Computed values

Task: estimate the PBEsol result for I-site Te (Te(I)) (4-fold site) in monoclinic EuI2 (substitution level 1/16).
Answer: lattice constant a 7.466 Å, lattice constant b 8.035 Å, lattice constant c 7.768 Å, mean distance from the doped site to its 4 nearest neighbours 3.158 Å and change in volume per atom -0.531 %

Q: What does r2SCAN give for CdS3Se3Zn5 (R3)?
A: The lattice constant a is 6.853 Å and the lattice constant c is 19.51 Å.